Task: estimate the DFT-r2SCAN result for Te substituting for Br in RbBrCl2 (R-3m) (1 in 12).
Answer: substitution energy 0.88 eV